Simulation summary

Within r²SCAN+rVV10, the reaction HfCp(NMe2)3 → C11H22HfN3* + H* (by C-H scission; HfCp(NMe2)3 = (cyclopentadienyl)tris(dimethylamido)hafnium) at a full inhibitor layer of ethanethiol (bound by EtSH → C2H5S* + ½ H2; 6.3 per nm²), less one molecule per cell, on bare Ru(0001) slab (1.57 nm² cell) (remark: an unconfirmed saddle; the inhibitors move aside, over an unknown barrier) is found to have a C–H distance between the reacting atoms in the transition state of 2.06 angstrom, a H–Ru distance between the reacting atoms in the transition state of 3.42 angstrom and a C–Ru distance between the reacting atoms in the transition state of 3.80 angstrom.